DFT results

Formula & Symmetry & System & Theory & Remark & Result \\
\hline
Cmcm titanium disilicide (021) on Fm$\bar{3}$m sodium telluride (110), coincidence cell 2 & - & - & r2SCAN+rVV10 & - & shortest nearest-neighbor distance across the interface 2.66 Å; interface dipole potential step ΔV 1.77 eV \\
iridium(001)/Ti-terminated tetragonal perovskite-structured lead titanate (100) interface & - & - & r2SCAN+rVV10 with HSE06 band edges & - & Schottky barrier Φ$_{n}$ 0.997 eV \\
P6$_{3}$/mmc strontium(10$\bar{1}$1) on Pnma nickel germanide (011) & - & - & r2SCAN+rVV10 & - & interfacial work of separation 2.09 J/m^2; shortest nearest-neighbor distance across the interface 2.93 Å; contact potential difference Φ(film) − Φ(substrate) -2.20 eV \\
F$\bar{4}$3m indium antimonide (110)/P$\bar{3}$m1 lanthanum oxysulfide (01$\bar{1}$1) heterointerface & - & - & r2SCAN+rVV10 with HSE06 band edges & - & VBM of the film relative to the substrate 2.18 eV; CBM of the film relative to the substrate -1.81 eV \\
Fm$\bar{3}$m magnesium oxide (100)/I$\bar{4}$ Cu$_{2}$ZnGeTe$_{4}$(100) heterointerface, coincidence cell 2 & - & - & r2SCAN+rVV10 with HSE06 band edges & - & VBM of the film relative to the substrate -1.71 eV; CBM of the film relative to the substrate 4.59 eV \\
P$\bar{6}$m2 tungsten carbide (10$\bar{1}$0) on P4/mmm platinum manganese (001) & - & - & r2SCAN+rVV10 & - & interfacial work of separation 4.76 J/m^2; shortest nearest-neighbor distance across the interface 2.07 Å; contact potential difference Φ(film) − Φ(substrate) 1.08 eV \\
Zn0.3125Cd0.6875Se/MgS0.5Se0.5 on InP(001) & - & - & HSE06+SOC & - & CBM of the second layer relative to the first layer 1.16 eV; VBM of the first layer relative to the second layer 1.07 eV; calculated E$_{g}$(first layer) 1.56 eV; calculated E$_{g}$(second layer) 3.79 eV \\
P2$_{1}$/m molybdenum ditelluride (001) on P$\bar{3}$m1 BaMg$_{2}$Sb$_{2}$(0001), coincidence cell 2 & - & - & r2SCAN+rVV10 & this method failed a lab check: work of separation & interfacial work of separation 0.419 J/m^2 \\
iridium beryllium silicide Ir$_{4}$Be$_{3}$Si & I4/mmm, no. 139 & (1 1 4) face & r²SCAN & - & workfunction 5.15 eV \\
F-43m GaSb(110) on Pnma BaCeO3(001) & - & - & r2SCAN+rVV10 with HSE06 band edges & - & VBM of the film relative to the substrate 3.11 eV; CBM of the film relative to the substrate -0.174 eV \\
C2/m niobium diarsenide (20$\bar{1}$) on P$\bar{4}$m2 Si$_{3}$Ge(210) [diamond structure (310)] & - & - & r2SCAN+rVV10 & - & shortest nearest-neighbor distance across the interface 2.31 Å; interface dipole potential step ΔV 0.469 eV \\
Nb$_{2}$PS & Imm2, no. 44 & - & r²SCAN & - & compression modulus 192 GPa \\
junction between indium arsenide and Al$_{0.6875}$Ga$_{0.3125}$As$_{0.5}$Sb$_{0.5}$, coherently strained to (110)-oriented InP & - & - & HSE06+SOC & - & CBM of the second layer relative to the first layer 1.06 eV; VBM of the first layer relative to the second layer 0.0884 eV; calculated E$_{g}$(first layer) 0.375 eV; calculated E$_{g}$(second layer) 1.53 eV \\
Pm$\bar{3}$m cobalt aluminide (110) on Im$\bar{3}$m iron(110) & - & - & r2SCAN+rVV10 & - & interfacial work of separation 5.64 J/m^2; shortest nearest-neighbor distance across the interface 2.44 Å; contact potential difference Φ(film) − Φ(substrate) -0.0311 eV \\
ordered Mg$_{0.5}$Hg$_{0.5}$Te & I$\bar{4}$2d, no. 122 & - & r2SCAN+rVV10 & - & V/N 34.0 Å^3/atom \\
tungsten disulfide monolayer contacted by vanadium disulfide & - & - & r2SCAN+rVV10 & - & unrelaxed W$_{sep}$ 0.317 J/m^2; vertical separation d$_{z}$ at the interface 3.30 Å; contact work function 5.63 eV; vacuum level shift on adding the 2D layer -0.197 eV \\